Calculated properties

GGA-PBEsol predicts that Ca₂KP₂Rb (space group P4mm, #99) has a theoretical band gap of 1.58 eV.

rev-vdW-DF2 predicts that Ag₂GaY₃ (space group P4/mmm, #123) has a volume of 23.3 Å³/atom.